First-principles data

aqueous acid attack by H3O⁺ on cluster-modeled SiO2 (SiF3-OSiH3) with hydrolytic Si-O bond rupture (6 further explicit waters, etchant at 1 mol/L, associative path) was studied in ωB97M-V/SMD//B3LYP-D4 (remark: this method missed its lab check; no saddle was found, so a constrained structure stands in for it; probably too high, as the hydronium must stay beside the bond), where its ΔG(isolated reactants → Si–O cleavage TS4) at 25 °C equals 42.5 kJ/mol.
Within r2SCAN ΔSCF on r2SCAN+rVV10 geometries, a C atom (bonded to 3 H and C; one of 3 alike) of intact adsorbed Ta(NtBu)(NMe2)3 on hydroxylated α-Al2O3(0001) surface with 15.3 bridging OH groups per nm² (coverage 0.73 per nm²) (remark: not checked against measurements) is found to have a core-level C 1s binding-energy shift (relative to C bonded to 3 H and C in gaseous Ta(NtBu)(NMe2)3) of -0.94 eV, an initial-state part of the C 1s shift (relative to C bonded to 3 H and C in gaseous Ta(NtBu)(NMe2)3) of -0.26 eV and a final-state (screening) part of the C 1s shift (relative to C bonded to 3 H and C in gaseous Ta(NtBu)(NMe2)3) of -0.68 eV.
Within rev-vdW-DF2, SiH2I adsorbed on Si-terminated CoSi2(111) precovered with 9.0 Cl per nm² (1.12 nm² cell) (remark: this method missed its lab check on clean surfaces; the surface itself rearranges; the layer rearranges into a higher form than its reference, and a lower one may exist; may include a further rebuilding of the surface) is found to have an E_form (ref. SiH4(g), HI(g), H2(g)) of -0.16 eV and a change in adsorption energy relative to the clean surface (positive = weaker binding) of 1.64 eV.
The reaction Ge-O + HBr → Ge-Br + H-O of one molecule with one Ge-O bond in amorphous phase of GeO2 (at one 1.74 Å bond picked for a low product, with the attacked Ge bonded to 4 O, and the leaving O to 2 Ge at an angle of 136° to the bond) was studied in transition-state theory on r2SCAN+rVV10 (remark: not checked against measurements; a learned potential made the glass; the attacked bond doesn't fully break; no tunnelling or back reaction), where its lg A at 25 °C (prefactor A in s⁻¹, incl. ZPVE contribution) equals 12.8, its log10 of the reaction rate constant k in s⁻¹ at 400 °C, starting from the molecular precursor state beside the bond equals 8.2, its log10 of the reaction rate per bond in s⁻¹ at 400 °C, in equilibrium with the gas at 1 bar equals 4.6, its lg A at 400 °C (prefactor A in s⁻¹, incl. ZPVE contribution) equals 12.3, its log10 of the reaction rate constant k in s⁻¹ at 900 °C, starting from the molecular precursor state beside the bond equals 9.8 and its log10 of the reaction rate per bond in s⁻¹ at 900 °C, in equilibrium with the gas at 1 bar equals 5.1.
A barium-for-indium substitution in ZnInGaO4 [R3m] was studied in r2SCAN with HSE06 band edges + a polaron self-interaction correction (remark: a charge may not be stable; the host's gap may be too narrow; the carriers probably lie mostly on the host's atoms; this method missed its lab check), where its (1+/0) CTL above the VBM equals 0.59 eV and its (1+/0) CTL below the CBM equals 2.44 eV.
Within r²SCAN, interstitial I in TiSi [Pnma] (most stable site, I takes a site of Si and pushes that atom out, I next to 7 Ti and 4 Si, host Si displaced off the lattice sites) (remark: rough, from a coarse k-mesh) is found to have an Ω_rel of 30.8 Å^3.
Within HSE06 on r2SCAN geometries, AlP:Mg (F-43m, [Mg] = 1.5×10²¹ cm⁻³, 6.25% of the Al sublattice) (periodic array of neutral dopants, at the undoped r2SCAN lattice, no spin-orbit coupling) (remark: not checked against measurements) is found to have a v_doped/v_undoped (band velocity at the Fermi surface, supercell folding corrected) of 0.92, an unfolded-band spectral weight at k_F of 73 %, a Mg-derived fraction of the band at the Fermi level E_F of 1.7 % and a host band weight on the substitution site before doping (at the Fermi surface) of 1.1 %.
Within LDA, (Ca, Hf)-codoped w-Al0.67Sc0.33N with Ca on 8.33% and Hf on 8.33% of cation sites (stress-free, one quasi-random Al24Sc16Hf4Ca4N48 cell, lowest unconstrained path found for polarization reversal in 48 formula units) (remark: not checked against measurements) is found to have a switching barrier E_b of 13.7 meV per formula unit.
Within rev-vdW-DF2, the reaction Ru(Me-amd)2(CO)2* + O* → Ru(Me-amd)2(CO)* + CO2* on Ru(0001) (Me-amd: N,N'-dimethylacetamidinate) (remark: the saddle is only one stage's, and another may be higher; a lower path, on which other bonds change too, may exist; the barrier may be far too high, as the path may not begin at the reactant's lowest pose; DFT didn't follow the whole path) is found to have a Ru-C bond length in the transition state (breaking bond) of 2.65 Å, a forming C-O bond distance at the TS of 1.20 Å, a ν‡ (magnitude of the imaginary frequency, fixed slab) of 147 cm⁻¹, a net Bader charge of the adsorbate at the transition state of -0.66 e and a zero-point energy correction to the forward activation energy of 0.02 eV.
AlH(CH3) adsorbed on Al-terminated θ-CuAl2(001) precovered with 1.1 iPr-amd per nm² (1.83 nm² cell, iPr-amd: N,N'-diisopropylacetamidinate) was studied in rev-vdW-DF2 (remark: this method missed its lab check on clean surfaces; the clean surface's cell may differ in width), where its change in adsorption energy relative to the clean surface (positive = weaker binding) equals 0.05 eV.
oxygen vacancy in amorphous mixed In–Ta oxide, metal ratio In:Ta = 5:1 (Fermi level at the conduction band minimum, against ½O2) was studied in HSE06 (relaxed in HSE06) (remark: a learned potential made the glass; not checked against measurements; single trapped electrons weren't searched, and may be lower in hybrids), where its standard deviation of the formation energy over sites, charge state +2 equals 0.81 eV.
Within r²SCAN, chlorine incorporated in place of oxygen in an amorphous oxide of In, Ga and Zn in the atomic ratio 2:1:2 (at an O site originally bonded to Ga at 1.82 Å, In at 2.17 Å, In at 2.27 Å, In at 2.31 Å) (remark: a learned potential made the glass; not checked against measurements; one site in one model) is found to have a Fermi level, counted upwards from the conduction band minimum, at which the ion takes two electrons and parts into a neutral O vacancy and a distant ion (charge +1) of 0.75 eV.
The band of the O-H stretch of hydrogen-bonded OH bonded to two Hf (the lower in wavenumber of 2 such; one mode per cell) at the reacting site after the step O-H* + O-Hf(OH)3* → (O)2Hf(OH)2* + H2O (earlier: HfCl4 binds at O-H and loses Cl as HCl, then H2O replaces the grafted group's Cl with OH, releasing HCl (three times)) on OH-covered monoclinic HfO2(-111) (2.3 terminal OH nm⁻², 2.3 bridging OH nm⁻²) (1.3 nm² cell) was studied in GGA-PBEsol (remark: such values missed their lab check in r2SCAN+rVV10; the product may have lower forms), where its harmonic frequency equals 2657 cm⁻¹.
Within r2SCAN+rVV10, the reaction Mo(CO)6 → Mo(CO)5* + CO* (dissociative adsorption) on Ta(110) clean surface (1.23 nm² cell) (remark: this method missed its lab check on barriers; a higher saddle may lie on the way; the saddle covers only a later part of the step; the saddle covers only part of the step; the saddle may be that of another motion) is found to have a ΔE‡_rev of 0.93 eV.
Within r²SCAN, nickel on a lattice site in Mo [Im-3m] (108-site supercell) is found to have a Bader charge on Ni of -0.43 e, a shortest nickel-molybdenum distance of 2.74 Å, a distance of the nickel atom from its nominal lattice position of 0.00 Å, a CN(Ni) of 8, an Ω_rel of -4.0 Å^3 and an isotropic part of the elastic dipole tensor of -6.8 eV.
Within HISS, a selenium-for-oxygen substitution in β-Ga2O3 [C2/m] (on the O site with 4 Ga neighbours at a mean 2.01 Å, net spin 0 μB at charge +4 and 1 μB at charge +3, in a metastable form at charge +3) (remark: it has rearranged away from the named sites; one charge is never the lowest (negative U); an unsure charge correction) is found to have a mass-weighted lattice relaxation ΔQ between the +4 and +3 charge states of 4.22 amu^½ Å and a largest atomic displacement between the +4 and +3 charge states of 0.37 Å.
a C DB with three Si nearest neighbours near the interface of SiO2/4H-SiC, polar faces (0.8 Å into the 4H-SiC from interface 2, the C face, (000-1), of 4H-SiC against SiO2, total charge +1, reaction: C-F → bare C + F in a nearby bond) was studied in r2SCAN + transition-state theory with a kT/h prefactor (remark: one path at one site in one model; not checked against measurements), where its log10 k_rev [s⁻¹] at 125 °C equals 10.1 and its log10 k_rev [s⁻¹] at 400 °C equals 11.5.
a vacuum-separated Hf0.5Zr0.5O2 (-111) slab containing 6 cation layers and constructed from the monoclinic structure (space group P21/c) (Hf and Zr in alternate planes, bare, doped with 2 Sm for Hf and 1 O vacancy per 44 Å² cell, dopants in the middle layers) was studied in r2SCAN+rVV10 (remark: not checked against measurements), where its mean doping-induced bond-vector change in cation layer 1 from the surface, averaged over both faces equals 0.10 Å, its mean doping-induced bond-vector change in cation layer 2 from the surface, averaged over both faces equals 0.14 Å and its mean doping-induced bond-vector change in cation layer 3 from the surface, averaged over both faces equals 0.30 Å.
Within r2SCAN-D4//ωB97X-D3(BJ), the prereactive complex in the gas-phase abstraction reaction of RhH(CO)4 with NH2 forming Rh(CO)4 and NH3 (doublet) (remark: not checked against measurements) is found to have an enthalpy change from the free reactants at 298 K of -8.7 kJ/mol.
An O atom (bonded to 4 In; 2.79 Å from the defect) at an O vacancy holding two H (charge +2; as one H on metal and a hydroxyl; the missing O was bonded to 4 In; nearest metals In at 2.1 Å, In at 2.3 Å, In at 2.3 Å, In at 2.7 Å and Zn at 3.7 Å) in amorphous ternary oxide containing indium and zinc in a mole ratio of 2 to 1 was studied in r²SCAN (remark: such values missed their lab check; a learned potential made the glass), where its C_Q(¹⁷O) equals 3.12 MHz and its quadrupole asymmetry parameter η equals 0.37.
Within LAK on r2SCAN geometries, ZnO (P63mc) with Tl on 6.25% of the Zn sites (2.6×10²¹ cm⁻³) (periodic array of neutral dopants, at the undoped r2SCAN lattice, no spin-orbit coupling) (remark: the same calculation in HSE06 missed its lab check) is found to have a m*_opt ∥ c (undoped host, rigid bands, same n) of 0.567 m0 and an optical effective mass perpendicular to the c axis (undoped host, rigid bands, same electron concentration) of 0.586 m0.
The nitrogen vacancy in c-BN (net spin 0 μB at charge +1 and 1 μB at charge 0) was studied in HSE06 (remark: such energies were too low in their lab check), where its vertical emission energy for radiative capture of an electron by the defect in charge state +1 equals 0.41 eV, its vertical optical transition energy for electron ionization at q = 0 equals 2.18 eV, its vertical transition energy for radiative hole capture, initial charge state 0 equals 3.61 eV and its Franck-Condon photoionization energy for hole release from charge +1 equals 5.38 eV.
Within r2SCAN+rVV10 on rescaled rev-vdW-DF2 geometries, F diffusion toward the bulk at the Rh(111) surface (the most weakly bound atom of an adsorbed layer of 5.3 F atoms/nm² (3 per cell), with the others left on the surface, from its most stable site on the surface to that 2.15 to 4.3 Å deep) (remark: not checked against measurements; the slab may have a lower magnetic state; a lower route may have been missed) is found to have a zero-point-exclusive overall barrier height of 5.89 eV.
A self-supporting film (orientation (110), thickness 1.17 nm) of Nb [Im-3m] (5 atomic layers, with 6.4 F atoms/nm² adsorbed in an ordered layer on the top face, 300 K, current along [001]) was studied in r²SCAN (remark: not checked against measurements), where its ballistic conductance per width G/W at -0.2 eV relative to the Fermi level equals 22.8 G₀/nm, its ballistic conductance per width G/W at -0.1 eV relative to the Fermi level equals 21.4 G₀/nm, its ballistic conductance per width G/W at +0.1 eV relative to the Fermi level equals 20.5 G₀/nm and its ballistic conductance per width G/W at +0.2 eV relative to the Fermi level equals 19.3 G₀/nm.